Simulation summary

r²SCAN predicts that a (103)-oriented surface of tetragonal SrLa2Co2ThO8 (P4/mmm, no. 123) has an IP of 4.18 eV.

r²SCAN gives trigonal WPt3 (P-3m1, no. 164) a mass per unit volume of 20.70 g/cm3, an energy above the convex hull of competing phases of 170 meV per atom, a cohesive energy of 6.37 eV atom⁻¹ and a density of states at the Fermi level of 0.96 per eV per atom.